Computed values

optB88-vdW run on trigonal CaMg2I3Br3 [P31m], window: 90 400 finished: Raman shift of the strongest line from 90 to 400 cm⁻¹ = 122 1/cm, highest zone-centre vibrational wavenumber excluding the longitudinal-optical (LO) shift = 248 1/cm